Computed values

[r2SCAN] Zr2NiS4 (Cm, No. 8), neutral nickel antisite on the sulfur site (Ni_{S}) (site 2 of 4), 35-atom cell: mean outward displacement of first-shell atoms from the defect site = -0.040 Å, max. displacement of host atoms = 0.057 Å